First-principles data

Q: What does TASK give for CdBeS2 (space group Pna21)?
A: The calculated smallest vertical gap minus fundamental gap at the TASK level is 0.00 eV.